First-principles data

Formula & Symmetry & Case & Functional & Remark & Result & measured \\
\hline
AgIn & P3m1 & +1.6% uniaxial strain along [0001] & GGA-PBEsol & - & V/N 20.3 Å^3/atom & - \\
ordered W$_{0.5}$Mo$_{0.5}$S$_{1.75}$Se$_{0.25}$ & P3m1, no. 156 & P = 1 GPa & GFN1-xTB (tight binding) & doubtful: it relaxed to a cell whose proportions differ from the given one's by over 8% & V/N 17.2 Å^3/atom & - \\
palladium disulfide & Pbca, no. 61 & - & SCAN & doubtful: it includes the strain energy of another functional's geometry & heat of formation -0.37 eV atom⁻¹ & formation enthalpy -18.7 kcal/mol (298 K) \\
YTlO$_3$ & R32, no. 155 & using the YInO$_3$ cell parameters & r²SCAN & without LO-TO splitting & ω$_{max}$(Γ) 610 cm-1 & - \\
Sr$_2$ZrSnO$_6$ & I4/m, no. 87 & - & rigid-ion Morse (force field) & without LO-TO splitting & ω$_{max}$(Γ) 903 cm-1 & - \\
ScVCl6 & P-31m & - & PBE+D3(BJ) & - & V/N 25.1 Å^3/atom & - \\
NbTi$_3$O$_8$ & C2/m, no. 12 & biaxial ε$_∥$ = -2.4%, (100) plane & PET-MAD-S 1.6 (machine-learned potential) & - & E(ε) − E(0) 10.30 meV atom⁻¹; direction-averaged in-plane stress σ$_{ip}$ (positive for tension) -6.553 GPa & - \\
YInGa$_2$O$_6$ & R3, no. 146 & - & SevenNet-l3i5 (machine-learned potential) & - & elastic stiffness constant C$_{44}$ 60.33 GPa; ν$_H$ 0.337; polycrystalline longitudinal sound velocity 6.360 km/s; aggregate shear-wave velocity V$_S$ 3.155 km/s; Debye characteristic temperature from elastic data 460.7 K & - \\
SnPt$_2$Se$_6$ & P$\bar{3}$m1, no. 164 & -2.4% axial strain in the [1$\bar{1}$00] direction & PBE+D3(BJ) & - & V/N 21.6 Å^3/atom & - \\
Cu & Fm-3m & - & GGA-PBEsol & - & crystallographic density D$_x$ 9.302 g/cc; average nearest-neighbor distance ⟨d$_{NN}$⟩ 2.522 Å; a 3.567 Å; average nearest-neighbor distance at the 12-coordinate Cu site 2.522 Å & density 8900 kg/m³ (300 K), a = 3.615 Å (fcc, precise measurement) \\
TiPt2NiSi4 & Pm & +1% uniaxial strain along [010] & GGA-PBE & - & a 5.493 Å; unit cell dimension b 3.542 Å; cell length c 6.101 Å; crystallographic density D$_x$ 8.521 g/cc; average nearest-neighbor distance ⟨d$_{NN}$⟩ 2.428 Å; shortest Pt nearest-neighbour distance 2.425 Å & - \\
YVAs$_2$ & P4/mmm, no. 123 & biaxial ε$_∥$ = -1.5%, (001) plane & GGA-PBEsol & - & out-of-plane strain normal to (001) 0.278 % & - \\